Computed values

[r2SCAN] lanthanum rhodium silicide (LaRh3Si2) (space group P6/mmm) (remark: not checked against measurements; the lattice has imaginary phonons at 295 K in one or more functionals): product ρλ of resistivity and mean free path (constant mean free path, along a) = 41.4 ×10⁻¹⁶ Ω m², product ρλ of resistivity and mean free path (constant mean free path, along c) = 8.29 ×10⁻¹⁶ Ω m², product ρλ of resistivity and mean free path (constant mean free path, averaged over directions) = 17.8 ×10⁻¹⁶ Ω m²
[r2SCAN+rVV10] anatase cell of 8 TiO2 units with 1 Mg and 2 Sb occupying Ti positions, most stable configuration found, fully relaxed cell, P2 symmetry (remark: not checked against measurements): largest displacement of O from its ideal site = 0.12 Å